InGaPSb (11-20) surface (P3m1), 8.4 Å film / DFT (PBEsol) / IP: 5.00 eV
tantalum(IV) sulfide (R-3m), two-dimensional structure, 3 layers / PBE+D3(BJ) / density of states within about 0.2 eV of the Fermi energy: 0.484 states/eV per atom